Calculated properties

compound  space group  system  theory  calculated minimum direct energy gap [eV]
KScTi2O6  I-42m, no. 121  -  GGA-PBEsol  2.064
AlB3P4  P-43m, no. 215  -  r²SCAN  1.100
ZrPtS4  P2/m  -1% biaxial strain in the (100) plane  HSE06@PBE  1.603
ordered Cd0.5Zn0.5Se0.5Te0.5  Pmm2, no. 25  -  PBE0  1.987